Calculated properties

compound; space group; functional; titanium orbital moment m_orb for S ∥ c [Bohr magnetons]; orbital moment μ_L of Ti for spins parallel to the a axis [Bohr magnetons]
TiPdAs; P-62m, No. 189; r²SCAN+SOC; -0.002; -0.005